First-principles data

Fe3Pt2 (space group P-3m1) by PBEsol → crystallographic density Dx 12.30 g cm⁻³, average nearest-neighbor distance 2.460 angstrom, cell parameter a 4.128 angstrom, c lattice constant 5.100 angstrom, average distance from the Pt site to its 11 nearest neighbors 2.639 angstrom